Simulation summary

compound, symmetry, system, functional, density of states N(E) averaged over approximately EF ± 0.4 eV [states/eV per atom], total energy per atom referenced to zero strain [meV per atom], "σ (uniaxial, tension positive) [GPa]"
HfGeSe4, I41/a, +1.2% uniaxial strain along [100], DFT-HSE06, 0.131, 1.191, 1.419